{"formula": "V3Cr3Mn2", "sg": "Pmmm", "xc": "r2SCAN", "electronic DOS in a window of about ±0.4 eV centered on the Fermi energy [states/eV per atom]": 0.550}